First-principles data

Q: What does r²SCAN give for Y3Co2Sn3 [Cmcm]?
A: The magnetization M is 0.0 μB/atom.

Task: estimate the r²SCAN+U+rVV10 result for Rb2MoI5Br [Fmm2].
Answer: magnetization M 0.0 μB/atom

Q: What does r²SCAN give for Fe$_{2}$Pd$_{6}$Zn [No. 69]?
A: The magnetization M is 0.0 μB/atom.

Q: What does r²SCAN give for Al$_{5}$CoMn [No. 123]?
A: The magnetization M is 0.5 μB/atom.

Task: estimate the r²SCAN result for CrSb$_{5}$Ti$_{10}$ [No. 97].
Answer: magnetization M 0.0 μB/atom

Q: What does r²SCAN give for NbMn4Ru [F-43m]?
A: The magnetization M is 0.0 μB/atom.

Q: What does r²SCAN give for Ag$_{2}$CuO$_{6}$Pu [No. 12]?
A: The magnetization M is 0.1 μB/atom.

Task: estimate the r²SCAN result for CaCrO$_{6}$Te [No. 163].
Answer: magnetization M 0.0 μB/atom